DFT results

amorphous Si3N4, surface groups: 4.3 NH2/nm² + 4.3 NH/nm², reaction N-H* + Hf(OtBu)4 → N-Hf(OtBu)3* + tBuOH (Hf(OtBu)4 = tetrakis(tert-butoxo)hafnium) at a full inhibitor layer of butanal (bound by butanal → C4H8O*; 0.9 per nm²), 1.16 nm² surface unit cell; r2SCAN+rVV10 (remark: an unconfirmed saddle; one patch of a glass that a learned potential made; the slab has a lower form); Bader charge of the reacting N atom at the transition state -1.74 e; Bader charge of the reacting H atom at the transition state 0.54 e; Bader charge of the reacting Hf atom at the transition state 2.68 e; Bader charge of the reacting O atom at the transition state -1.22 e
a-SiO2 slab with 4.1 surface OH per nm², reaction [C6H4N3]* + Ru(tmm)(CO)3 → [C6H4N3]Ru(tmm)(CO)2* + CO (Ru(tmm)(CO)3 = tricarbonyl(trimethylenemethane)ruthenium) at a full inhibitor layer of benzotriazole (bound by benzotriazole + OH* → C6H4N3* + H2O; 2.1 per nm²), less one molecule per cell,, 1.45 nm² surface unit cell; r2SCAN+rVV10 (remark: an unconfirmed saddle; one patch of a glass that a learned potential made; the reference layer relaxed to a lower form; the slab has a lower form); Bader charge of the reacting N atom at the transition state -0.66 e; Bader charge of the reacting Ru atom at the transition state 0.86 e; Bader charge of the reacting C atom at the transition state 1.14 e